an independent-particle absorption spectrum (r²SCAN, shifted to G0W0's gap) predicts that Ga<sub>2</sub>MgN<sub>4</sub>Si in Pmn2<sub>1</sub> has a calculated absorption onset offset E<sub>onset</sub> − E<sub>g</sub> of 0.12 eV, a 589 nm birefringence of 0.016 and a refractive index at a wavelength of 589 nm of 2.09.
an independent-particle absorption spectrum (r²SCAN, shifted to HSE06's gap) predicts that CsSe<sub>3</sub>Te in P2<sub>1</sub>/c has a calculated absorption onset offset E<sub>onset</sub> − E<sub>g</sub> of 0.41 eV, a 589 nm birefringence of 1.051 and a refractive index at a wavelength of 589 nm of 3.69.
an independent-particle absorption spectrum (r²SCAN, shifted to HSE06's gap) gives Ge<sub>2</sub>KO<sub>6</sub>Y in C2/c a calculated absorption onset offset E<sub>onset</sub> − E<sub>g</sub> of 0.32 eV, a 589 nm birefringence of 0.037 and a refractive index at a wavelength of 589 nm of 1.74.
an independent-particle absorption spectrum (r²SCAN, shifted to HSE06's gap) predicts that scheelite-type MoO<sub>4</sub>Sr in I4<sub>1</sub>/a has a calculated absorption onset offset E<sub>onset</sub> − E<sub>g</sub> of 0.24 eV, a 589 nm birefringence of 0.047 and a refractive index at a wavelength of 589 nm of 2.02. In the lab, it shows a refractive index of 1.91 (at 589 nm).